Formula	Space group	System	Functional	Result
NaMg14V	P-6m2	+1.6% biaxial strain in the (0001) plane	PBEsol	volume 22.8 Å^3/atom
TaW4Nb3	Cmmm	-	rSCAN	electronic DOS in a window of about ±0.2 eV centered on the Fermi energy 0.674 states/eV per atom